Calculated properties

crystal; symmetry; system; theory; remark; result; measured
In₃Se₂; R-3m; -; DFT-PBEsol; -; DOS within ~0.4 eV of EF 0.297 states/eV per atom; -
Al₅Co; P-3m1; -; MACE-MPA-0 (machine-learned potential); without LO-TO splitting; highest Γ-point phonon frequency 277 1/cm; -
Ti₅Ge₃N; P6₃/mcm; neutral missing N atom, 36 atoms per supercell, pure elements as reference; DFT-r2SCAN; -; energy of formation 2.8 eV; -
Ag₅CuAs₂S₈; C2; -; rMS-RPBEl; doubtful: it includes the strain energy of another functional's geometry; formation energy from the elements 0.0 eV atom⁻¹; -
GaPt₁₂Y₃; P4/mmm; neutral missing Pt atom (site 3 of 5), 32 atoms per supercell, pure elements as reference; DFT-r2SCAN; -; energy of formation 1.8 eV; -
Hf₅Si₄; P4₁2₁2; Si-site Sn (site 1 of 2), 1 in every 16 substituted; DFT-PBEsol; -; DOS within ~0.4 eV of EF 0.506 states/eV per atom; -
Sr₃Na₃AsSb₂; P-62m; -; DFT-r2SCAN; -; CBM effective mass 0.21 m_e; -
Co2TlSe2; I4/mmm; (101) surface, 10.9 Å film; DFT-HSE06; -; computed band gap Eg 0.0 eV; -
ZnCdSe2; Pmn21; -; DFT-HSE06; -; "density 5.144 g/cc; nearest-neighbor distance averaged over all atoms 2.521 Å; a 4.193 Å; cell parameter along the b axis 7.372 Å; unit cell dimension c 7.012 Å; Zn–neighbour distance averaged over the 4 closest atoms 2.502 Å"; -
NbLi₃O₄ (010); Pmn2₁; 11.2 Å thick layer; DFT-PBEsol; -; E_vac − E_VBM 6.4 eV; -
chalcopyrite AlAgTe₂; -; Ag-site Li, 1 in every 8 substituted; DFT-PBEsol; -; "computed width of the largest electronic gap close to EF 1.254 eV; computed ε(lowest unoccupied) − ε(highest occupied) 1.254 eV"; undoped AlAgTe2 (chalcopyrite, I-42d): band gap = 2.27 eV (direct)
BaTlAs; P3m1; (11-20) surface, 9.2 Å film; DFT-HSE06; -; E_vac − E_VBM 3.6 eV; -
VTaAg₄P₂O₁₂; Cm; -; PET-MAD-S 1.6 (machine-learned potential); -; mean atomic volume 13 A^3/atom; -
In3Al5P8; R3m; -; r2SCAN+SOC; -; "computed width of the largest electronic gap close to EF 1.508 eV; computed ε(lowest unoccupied) − ε(highest occupied) 1.508 eV"; -
BaSrPd2P2; P-3m1; (11-20) surface, 8.3 Å film; DFT-r2SCAN; -; vacuum work function 3.3 eV; -
Nb₅Ge₃; P6₃/mcm; neutral interstitial Ge, 32-atom host supercell, Ge-rich regime; DFT (LDA); doubtful: it includes the strain energy of another functional's geometry; energy of formation -1.6 eV; -
FeHfB₄; Cmmm; B-site N (site 2 of 3), 1 in every 16 substituted; DFT (LDA); -; DOS within ~0.4 eV of EF 0.380 states/eV per atom; -
In₆PAs₅; R3; -; DFT-HSE06; -; "computed width of the largest electronic gap close to EF 0.643 eV; computed ε(lowest unoccupied) − ε(highest occupied) 0.643 eV"; -
PdTi₆Sb; Pm-3; -; HISS; -; mean atomic volume 17 A^3/atom; -
Sn₂Ir₃Ti₂ (11-20); R3m; 11.0 Å thick layer; DFT-HSE06; doubtful: it includes the strain energy of another functional's geometry; surface energy σ 1.4 J/m2; -
Ni₅CuAg₂Ru₄; Cm; -; PET-OMat-S (machine-learned potential); -; formation energy from the elements 0.4 eV atom⁻¹; -
Mn₄HfAs₂; P4₂/mnm; -; MACE-MPA-0 (machine-learned potential); -; mean atomic volume 14 A^3/atom; -
In₄AgMg₅; P4/mmm; neutral missing In atom (site 2 of 2), 40 atoms per supercell, pure elements as reference; DFT-r2SCAN; doubtful; energy of formation 0.8 eV; -
NaO (11-20); P6₃/mmc; 5.5 Å thick layer; DFT-HSE06; -; surface energy σ 0.8 J/m2; -